Task: estimate the r2SCAN result for the 10 O atoms (those within 4 Å of the defect) at interstitial H (charge -1; as H on metal; nearest metals In at 1.9 Å, Zn at 2.1 Å, Ga at 2.1 Å, Zn at 2.3 Å and In at 3.1 Å) in am-InGaZnO4 (remark: not checked against measurements; a learned potential made the glass; usually not the lowest form at this charge; without the cell's charged background, about 0.2 eV higher per unit of positive charge).
Answer: average initial-state O 1s BE shift vs. the same atoms in the defect-free cell -0.17 eV